Simulation summary

clean Ru(0001), H2 adsorbed on a full inhibitor layer of hexafluoroacetylacetone (enol) (bound by Hhfac → C5HO2F6* + ½ H2; 2.5 per nm²), surface cell area 1.57 nm², p = 10 Pa / transition-state theory on rev-vdW-DF2//r2SCAN+rVV10 (remark: r2SCAN+rVV10 missed its lab check on layers' densities and losses; the adsorbed molecule has a nearly broken bond) / log10 θeq of the intact molecule at 250 °C, neglecting reactions -8.4